{"compound": "Zn2Ag3Mg2", "space_group": "C2/m", "method": "r2SCAN", "imaginary dielectric function ε2 (interband only) at 3 eV": 10, "imaginary dielectric function ε2 (interband only) at 5 eV": 2.3}
{"compound": "Zn5Zr4Sc", "space_group": "P4/mmm", "method": "r2SCAN", "imaginary dielectric function ε2 (interband only) at 3 eV": 18, "imaginary dielectric function ε2 (interband only) at 5 eV": 6.1}
{"compound": "ZrTaS4", "space_group": "P2/m", "method": "r2SCAN+rVV10", "imaginary dielectric function ε2 (interband only) at 3 eV": 5.6, "imaginary dielectric function ε2 (interband only) at 5 eV": 5.2}
{"compound": "SnTaHfC", "space_group": "P-3m1", "method": "r2SCAN", "imaginary dielectric function ε2 (interband only) at 3 eV": 15, "imaginary dielectric function ε2 (interband only) at 5 eV": 12}
{"compound": "Ga2CaGe", "space_group": "Pnma", "method": "r2SCAN", "imaginary dielectric function ε2 (interband only) at 3 eV": 19, "imaginary dielectric function ε2 (interband only) at 5 eV": 6.3}
{"compound": "Al2Cu4Ba", "space_group": "I4/mcm", "method": "r2SCAN", "imaginary dielectric function ε2 (interband only) at 0.5 eV": 91, "imaginary dielectric function ε2 (interband only) at 0.75 eV": 46, "imaginary dielectric function ε2 (interband only) at 1 eV": 25, "imaginary dielectric function ε2 (interband only) at 1.25 eV": 17, "imaginary dielectric function ε2 (interband only) at 1.5 eV": 14, "imaginary dielectric function ε2 (interband only) at 2 eV": 11}
{"compound": "AuNiHf4P2", "space_group": "Pm", "method": "r2SCAN", "imaginary dielectric function ε2 (interband only) at 3 eV": 14, "imaginary dielectric function ε2 (interband only) at 5 eV": 11}
{"compound": "Co3La2", "space_group": "Cmce", "method": "r2SCAN", "imaginary dielectric function ε2 (interband only) at 3 eV": 17, "imaginary dielectric function ε2 (interband only) at 5 eV": 6.5}